Simulation summary

Within transition-state theory on rev-vdW-DF2//r2SCAN+rVV10, the reaction O-H* + Ti(C5Me5)(OMe)3 → O-Ti(C5Me5)(OMe)2* + MeOH (first ligand exchange) on hydroxylated α-cristobalite SiO<sub>2</sub>(101) (single silanols, 4.9 OH/nm²) (lateral cell size 1.63 nm²) (remark: r2SCAN+rVV10 missed its lab check on barriers) is found to have a log10 of the rate constant of crossing the barrier in s⁻¹ (from the adsorbed state, 100 °C) of 9.4, a log10 of the rate constant of crossing the barrier in s⁻¹ (from the adsorbed state, 200 °C) of 10.1, a log10 of the rate constant of crossing the barrier in s⁻¹ (from the adsorbed state, 300 °C) of 10.6 and a log10 of the rate constant of crossing the barrier in s⁻¹ (from the adsorbed state, 400 °C) of 10.9.